First-principles data

BeZn2CdS4 in No. 111 by HSEsol => calculated band gap E_g 3.19 eV
LiZrIrPb in No. 216, constrained to the LiZrIrSn lattice by HSE06 => calculated band gap E_g 2.12 eV
KHI2 in No. 140 by HSE06 => calculated band gap E_g 4.69 eV
BiSb3O8 in No. 5 by B3LYP => calculated band gap E_g 4.20 eV
strontium scandate in No. 40, +1% (010) biaxial strain by PBEsol => calculated band gap E_g 3.58 eV
AuGaO2 in No. 166, 20 GPa by PBEsol (remark: doubtful: the gap is so narrow that the bands may be crossed or inverted) => calculated band gap E_g 0.02 eV
In2SMoO8 in No. 65 by PBEsol => calculated band gap E_g 0.31 eV
PtNiO4 in No. 10 by M06-SX => calculated band gap E_g 2.22 eV
Ti4CO in No. 10, constrained to the Zr4CO lattice by HSE06 => calculated band gap E_g 0.00 eV
Sn3Ge4C3 in Cm by HSE06 => calculated band gap E_g 0.00 eV
CdSiN2 in No. 122 by HISS => calculated band gap E_g 3.82 eV
CsZnAs in No. 194 by r²SCAN => calculated band gap E_g 0.74 eV
CdHg3SSeTe2 in Cm by HSE06 => calculated band gap E_g 0.26 eV
Mg2SeS in No. 156, superlattice, 2/2 stacking by HSE06 => calculated band gap E_g 3.85 eV
Sc3GaN4 in No. 47 by HSE06 => calculated band gap E_g 1.59 eV
Pb2SnS3 in No. 71 by HSE06 => calculated band gap E_g 0.37 eV